DFT results

CsNaIn2I4 [P2/m]; r2SCAN+rVV10; electron density-of-states effective mass: 0.49 m₀; conduction band effective density of states N$_c$ at 300 K: 8.6e+18 per cm³; energy of the next conduction band above the lowest one: 0.74 eV; hole mass: 1.3 m₀; valence-band density-of-states effective mass: 1.8 m₀; effective density of states in the valence band at 300 K: 6e+19 per cm³
AcSAt [R-3m]; r2SCAN+rVV10; electron density-of-states effective mass: 3.3 m₀; conduction band effective density of states N$_c$ at 300 K: 1.5e+20 per cm³; energy of the next conduction band above the lowest one: 0.93 eV; hole mass: 0.93 m₀; valence-band density-of-states effective mass: 0.96 m₀; effective density of states in the valence band at 300 K: 2.3e+19 per cm³
Tl3La2NdSe6 [C2/m]; r2SCAN+rVV10; electron density-of-states effective mass: 2.6 m₀; conduction band effective density of states N$_c$ at 300 K: 1.1e+20 per cm³; energy of the next conduction band above the lowest one: 0.07 eV; hole mass: 0.34 m₀; valence-band density-of-states effective mass: 0.35 m₀; effective density of states in the valence band at 300 K: 5.1e+18 per cm³
triclinic C$_{14}$H$_{12}$MnN$_2$O$_4$S [P$\bar{1}$, No. 2]; r2SCAN+rVV10; electron density-of-states effective mass: 9.3 m₀; conduction band effective density of states N$_c$ at 300 K: 7.1e+20 per cm³; E(next same-spin CB) − E(lowest CB): 0.08 eV; valence-band density-of-states effective mass: 20 m₀; effective density of states in the valence band at 300 K: 2.3e+21 per cm³; VB1–VB2 splitting in the spin channel of the VBM: 0.02 eV
monoclinic Tl$_4$ThTe$_4$ [C2/m, No. 12]; r2SCAN+rVV10; electron density-of-states effective mass: 2.5 m₀; conduction band effective density of states N$_c$ at 300 K: 9.8e+19 per cm³; energy of the next conduction band above the lowest one: 0.07 eV; hole mass: 0.77 m₀; valence-band density-of-states effective mass: 1.2 m₀; effective density of states in the valence band at 300 K: 3.3e+19 per cm³
Na3BiCl6 [R-3]; r2SCAN+rVV10; electron density-of-states effective mass: 4.4 m₀; conduction band effective density of states N$_c$ at 300 K: 2.3e+20 per cm³; energy of the next conduction band above the lowest one: 0.11 eV; hole mass: 4.5 m₀; valence-band density-of-states effective mass: 5.5 m₀; effective density of states in the valence band at 300 K: 3.2e+20 per cm³
Sr4Fe2WMoO12 [P-1]; r2SCAN+U; electron density-of-states effective mass: 2.8 m₀; conduction band effective density of states N$_c$ at 300 K: 1.2e+20 per cm³; E(next same-spin CB) − E(lowest CB): 0.47 eV; hole mass: 1.9 m₀; valence-band density-of-states effective mass: 5.2 m₀; effective density of states in the valence band at 300 K: 3e+20 per cm³
NaTlCa2F8 [Pmmm]; DFT-r2SCAN; electron density-of-states effective mass: 1.0 m₀; conduction band effective density of states N$_c$ at 300 K: 2.5e+19 per cm³; energy of the next conduction band above the lowest one: 4.94 eV; hole mass: 3.0 m₀; valence-band density-of-states effective mass: 13 m₀; effective density of states in the valence band at 300 K: 1.2e+21 per cm³
rock-salt CsH [Fm$\bar{3}$m, No. 225]; r2SCAN+rVV10; electron density-of-states effective mass: 1.2 m₀; conduction band effective density of states N$_c$ at 300 K: 3.2e+19 per cm³; energy of the next conduction band above the lowest one: 2.53 eV; hole mass: 0.77 m₀; valence-band density-of-states effective mass: 1.9 m₀; effective density of states in the valence band at 300 K: 6.5e+19 per cm³
tetragonal CaAgCu$_2$F$_8$ [I$\bar{4}$, No. 82]; DFT-r2SCAN; electron density-of-states effective mass: 4.6 m₀; conduction band effective density of states N$_c$ at 300 K: 2.5e+20 per cm³; E(next same-spin CB) − E(lowest CB): 2.14 eV; separation between E$_c$↑ and E$_c$↓: 1.26 eV; hole mass: 44 m₀; valence-band density-of-states effective mass: 29 m₀
monoclinic Ag$_2$Co$_3$F$_8$ [C2/m, No. 12]; r2SCAN+U; electron density-of-states effective mass: 0.35 m₀; conduction band effective density of states N$_c$ at 300 K: 5.1e+18 per cm³; E(next same-spin CB) − E(lowest CB): 4.13 eV; separation between E$_c$↑ and E$_c$↓: 0.15 eV; hole mass: 8.5 m₀; valence-band density-of-states effective mass: 6.2 m₀
LaPaN2Se [I4mm]; DFT-r2SCAN; electron density-of-states effective mass: 2.1 m₀; conduction band effective density of states N$_c$ at 300 K: 7.5e+19 per cm³; energy of the next conduction band above the lowest one: 0.14 eV; hole mass: 0.91 m₀; valence-band density-of-states effective mass: 2.6 m₀; effective density of states in the valence band at 300 K: 1e+20 per cm³
triclinic C$_{20}$H$_{26}$Cl$_6$N$_6$O$_4$Pu [P$\bar{1}$, No. 2]; r2SCAN+rVV10; electron density-of-states effective mass: 31 m₀; conduction band effective density of states N$_c$ at 300 K: 4.3e+21 per cm³; energy of the next conduction band above the lowest one: 0.00 eV; valence-band density-of-states effective mass: 23 m₀; effective density of states in the valence band at 300 K: 2.8e+21 per cm³; energy spacing of the two uppermost valence bands: 1.11 eV
trigonal BaCaCdCl$_6$ [P$\bar{3}$1c, No. 163]; r2SCAN+rVV10; electron density-of-states effective mass: 0.62 m₀; conduction band effective density of states N$_c$ at 300 K: 1.2e+19 per cm³; energy of the next conduction band above the lowest one: 0.28 eV; hole mass: 12 m₀; valence-band density-of-states effective mass: 16 m₀; effective density of states in the valence band at 300 K: 1.5e+21 per cm³
CsSrIrCl6 [P312]; r2SCAN+rVV10; electron density-of-states effective mass: 8.6 m₀; conduction band effective density of states N$_c$ at 300 K: 6.4e+20 per cm³; energy of the next conduction band above the lowest one: 0.02 eV; hole mass: 12 m₀; valence-band density-of-states effective mass: 19 m₀; effective density of states in the valence band at 300 K: 2.1e+21 per cm³
KLiZnO2 [C2/m]; DFT-r2SCAN; electron density-of-states effective mass: 0.41 m₀; conduction band effective density of states N$_c$ at 300 K: 6.5e+18 per cm³; energy of the next conduction band above the lowest one: 2.09 eV; hole mass: 2.3 m₀; valence-band density-of-states effective mass: 3.3 m₀; effective density of states in the valence band at 300 K: 1.5e+20 per cm³